the gas-phase dissociative electron attachment e⁻ + CH3CO → CH2=C=O + H⁻ (parent molecule: acetyl radical) was studied in ωB97M-V//ωB97X-D3(BJ) (remark: not checked against measurements), where its thermochemical threshold E$_{th}$(0 K) equals 0.99 eV.